First-principles data

We ran PBE+D3(BJ) on CuHg4As3 (No. 187) (remark: doubtful: it includes the strain energy of another functional's geometry) and found that its heat of formation is 0.3 eV per atom.

When ordered Y3In0.5Al0.5N4 (No. 12) is calculated with PET-MAD-S 1.6+D3(BJ) (machine-learned potential) (remark: without LO-TO splitting), the ω_max(Γ) is 633 cm-1.